{"compound": "SrPt4As6 (strontium platinum arsenide)", "space_group": "C2/c", "method": "HSE06", "calculated band gap [eV]": 0.43}
{"compound": "intermetallic La2Pd4Zn5", "space_group": "Fmmm", "method": "r2SCAN, harmonic", "lowest Γ-point optical phonon frequency (r2SCAN, negative if imaginary) [1/cm]": 68, "frequency of the top phonon branch at Γ at the r2SCAN level, ignoring LO-TO splitting [1/cm]": 233, "r2SCAN minimum phonon frequency ω_min over cell-doubling modes (< 0 if imaginary) [1/cm]": 38, "wavenumber of the largest imaginary mode at the r²SCAN level (written as negative, 0 if absent) [1/cm]": 0, "highest phonon frequency calculated with r2SCAN [1/cm]": 233, "⟨ωph⟩ (r2SCAN) [1/cm]": 123}